Calculated properties

formula; symmetry; method; μ_e (AMSET, 600 K) [cm² V⁻¹ s⁻¹]; n-type PF_max at 600 K calculated with AMSET [μW/(cm K²)]; AMSET-predicted Seebeck coefficient α at 600 K for 10¹⁹ cm⁻³ electron doping [μV/K]; peak n-type ZT at 600 K with an assumed lattice thermal conductivity; AMSET electron mobility along the second-best axis at 600 K [cm² V⁻¹ s⁻¹]; Fröhlich scattering rate for electrons in the pristine material at 600 K [per ps]
Cu2MgSiTe4; I-42m; AMSET without the carriers' screening of phonons (r2SCAN's bands fitted to HSE06's, with spin-orbit coupling); 85; 13.9; -325; 0.64; 94; 39.6